First-principles data

Task: estimate the DFT (r2SCAN) result for GaAl2C (space group R-3m, No. 166).
Answer: mean atomic volume 14.7 Å^3/atom

Q: What does hybrid DFT (HSE06) give for Cu2HgSiSe2S2 (space group C2, No. 5)?
A: The computed bandgap is 1.20 eV.

Q: What does Boltzmann equation in PET-OMat, on a structure that the potential relaxed and DFT didn't give for ZnMo2F8 (space group P-1) (temperature: 300)?
A: The coherence fraction κ_C/κ_L at 300 K (MLIP, BTE) is 17.04 %, the Γ_4ph/Γ_total of heat-carrying modes (300 K, BTE, ML potential) is 23.1 %, the κ-weighted median phonon MFP (MLIP, BTE, 300 K) is 9.0 nm, the a-axis lattice thermal conductivity at 300 K (BTE, machine-learned potential) is 2.59 W m-1 K-1, the lattice thermal conductivity κ_b at 300 K from BTE calculations with an ML potential is 2.16 W m-1 K-1 and the κ_ph ∥ c (300 K, BTE, ML potential) is 1.49 W m-1 K-1.

Q: What does AMSET without the carriers' screening of phonons (r2SCAN's bands fitted to HSE06's, with spin-orbit coupling) give for LiTlS (space group P4/nmm, No. 129) (temperature: 900, bands: hse06, carriers: electrons, doping: 19)?
A: The AMSET-calculated electron mobility μ_e at 900 K is 9 cm² V⁻¹ s⁻¹, the AMSET-calculated n-type mobility at 900 K along the axis with the second-highest mobility is 10 cm² V⁻¹ s⁻¹, the relative contribution of polar optical phonons to electron scattering in the pure crystal at 900 K is 94 %, the 1/τ_POP (electrons, pure crystal, 900 K) is 508.8 per ps, the electron mobility at n = 10¹⁹ cm⁻³ and 900 K (AMSET) is 9 cm² V⁻¹ s⁻¹ and the electrical conductivity at an electron concentration of 10¹⁹ cm⁻³ and 900 K (AMSET) is 14 S/cm.

Task: estimate the r2SCAN+rVV10 result for Ti3Rh3Si2P (space group P-6) (remark: the magnetic order is undecided).
Answer: max. atomic moment 0.09 μB, magnetic polarization J 0.05 T, magnitude of the spin polarization at the Fermi level 3 % and ferromagnetic stabilization energy relative to the lowest competing magnetic order 0.6 meV per magnetic atom

Task: estimate the Meep, on r2SCAN+rVV10 result for In4SnBi4 (space group I4/m, No. 87).
Answer: wire-grid PER at 193 nm 2.6 dB and optical transmission through the wire-grid polarizer (WGP) at 193 nm 29 %

Q: What does hybrid DFT (HSE06) give for Ge5P12Se5 (space group P21/m, No. 11)?
A: The computed minimum direct band gap is 1.11 eV.

Task: estimate the DFT (r2SCAN) result for Al2(CN2)3 (space group R-3c, No. 167).
Answer: r2SCAN phonon thermal conductivity in the a direction at 300 K from Boltzmann transport theory 12.59 W m-1 K-1, BTE-calculated b-direction phonon thermal conductivity κ_ph at 300 K in r2SCAN 12.59 W m-1 K-1, κ_ph ∥ c (300 K, BTE, r2SCAN) 18.84 W m-1 K-1, MFP below which phonons contribute 50% of κ_lat at 300 K (r²SCAN, BTE) 28.8 nm, isotope-pure κ_ph at T = 300 K, averaged over directions (BTE, r2SCAN) 14.69 W m-1 K-1 and r2SCAN BTE 4ph share of heat-carrying phonon scattering at T = 300 K 14.8 %

Q: What does DFT (r2SCAN) give for PtHfO4 (space group Pmn21, No. 31)?
A: The r2SCAN phonon thermal conductivity in the a direction at 300 K from Boltzmann transport theory is 39.30 W m-1 K-1, the BTE-calculated b-direction phonon thermal conductivity κ_ph at 300 K in r2SCAN is 18.88 W m-1 K-1, the κ_ph ∥ c (300 K, BTE, r2SCAN) is 21.14 W m-1 K-1, the MFP below which phonons contribute 50% of κ_lat at 300 K (r²SCAN, BTE) is 88.5 nm, the isotope-pure κ_ph at T = 300 K, averaged over directions (BTE, r2SCAN) is 26.61 W m-1 K-1 and the r2SCAN BTE 4ph share of heat-carrying phonon scattering at T = 300 K is 3.1 %.

Task: estimate the r2SCAN+rVV10 result for KAsS2 (space group C2/c, No. 15).
Answer: computed bandgap 2.26 eV

Q: What does hybrid DFT (HSE06) give for BiZnAlS4 (space group P4/nnc, No. 126)?
A: The computed minimum direct band gap is 1.88 eV.

Q: What does the Bethe-Salpeter equation (on r2SCAN's bands, from G0W0's gap) give for BaTe2O6 (space group Cmcm, No. 63) (gap: G0W0)?
A: The computed excitation energy of the lowest bright exciton (using the G0W0 quasiparticle gap) is 4.01 eV.